DFT results

At the r²SCAN+U level, monoclinic BiMnTeO6 (space group P2_1/c) shows an electron density-of-states effective mass of 3.6 m0, a conduction-band effective DOS at room temperature of 1.7e+20 cm⁻³, a separation between the lowest conduction band and the next one of the same spin of 0.02 eV, an effective mass of holes of 5.6 m0, a DOS effective mass m*_DOS (holes) of 8.0 m0 and a 300 K effective density of valence-band states NV of 5.7e+20 cm⁻³.
At the r2SCAN level, the 189Os Mössbauer parameters of monoclinic Ac2HgOsO8 (space group C2/m) shows an Os Mössbauer isomer shift with respect to the ¹⁸⁹Ir source of -2.63 mm/s.
At the r2SCAN level, monoclinic NbPd4Cu (space group C2/m) shows a stiffness coefficient c11 of 245 GPa, a stiffness coefficient c12 of 177 GPa, a stiffness coefficient c13 of 122 GPa, a stiffness coefficient c22 of 250 GPa, a stiffness coefficient c23 of 176 GPa and a stiffness coefficient c33 of 281 GPa.
According to r²SCAN+U, monoclinic Sr2CoNpO6 (space group P2_1/c) has a mean net atomic charge of Sr from Bader analysis of 1.63 e, a mean net atomic charge of Co from Bader analysis of 1.44 e, a mean net atomic charge of Np from Bader analysis of 2.71 e and a mean net atomic charge of O from Bader analysis of -1.24 e.
At the HSE06 level, orthorhombic Na2MgSiO4 (space group Pna2_1) shows a calculated energy gap of 5.65 eV.
At the r²SCAN + spin-orbit coupling level, orthorhombic LaCo2Ni3 (space group Cmmm) shows a magnetization due to electron spin of 0.59 T.
At the r2SCAN level, monoclinic CaN2 (space group C2/c) shows a maximum ρλ over the transport axes of 368 ×10⁻¹⁶ Ω m².
At the r²SCAN+rVV10 level, GaPSe4 (space group C2/c) shows a Ga 4s electron count per atom (filled states) of 1.0, a centroid of the occupied Ga 4s PDOS (E_VBM = 0) of -6.90 eV, a Ga 4p electron count per atom (filled states) of 1.7, a P 3p electron count per atom (filled states) of 2.9, a Se 4p electron count per atom (filled states) of 4.3 and a centroid of the occupied Se 4p PDOS (E_VBM = 0) of -2.27 eV.
At the r²SCAN+rVV10 level, orthorhombic NbVW2S8 (space group Pmm2) shows a V–S nearest-neighbor distance of 2.36 Å, a W–S nearest-neighbor distance of 2.39 Å and a Nb–S nearest-neighbor distance of 2.44 Å.
According to r2SCAN, CoNiPd2As2 (space group Ibam) has a mean net atomic charge of Co from Bader analysis of 0.14 e, a mean net atomic charge of Ni from Bader analysis of 0.12 e, a mean net atomic charge of Pd from Bader analysis of -0.02 e and a mean net atomic charge of As from Bader analysis of -0.12 e.
According to r2SCAN, orthorhombic PrPdGa (space group Pnma) has a Pd–Ga nearest-neighbor distance of 2.66 Å and a Pr–Pd nearest-neighbor distance of 2.97 Å.
At the r²SCAN shifted to the HSE06 gap + spin-orbit coupling level, BiAlSeCl4 (space group I-4) shows a calculated absorption onset relative to the band gap of 0.54 eV, a direct-transition absorption onset at α = 10 × 10⁴ cm⁻¹ of 3.30 eV, an α_direct at λ = 589 nm of 0.00 per μm and a limiting efficiency of a 0.5-micrometre-thick solar cell based on the direct absorption spectrum of 8.6 %.
According to r2SCAN, orthorhombic Ag5VS4Cl2 (space group Amm2) has an E_above_hull of 10 meV atom⁻¹, a cohesive energy (E_coh) of 3.32 eV atom⁻¹ and a density ρ of 5.04 g cm⁻³.
At the r2SCAN level, hexagonal LaCuGe (space group P-6m2) shows a R at λ = 450 nm of 42 %, a R at λ = 550 nm of 43 %, a R at λ = 633 nm of 43 % and a R at λ = 650 nm of 43 %.
According to r2SCAN, tetragonal WFeRhIr (space group I-4m2) has a magnetisation μ0M of 0.58 T and a Fermi-level spin polarization of -24 %.
According to r²SCAN+rVV10, Ba2AuZrTe5 (space group Cmc21) has a mean Ba Bader volume of 27.5 Å3, a mean Au Bader volume of 26.4 Å3, a mean Zr Bader volume of 15.5 Å3 and a mean Te Bader volume of 40.1 Å3.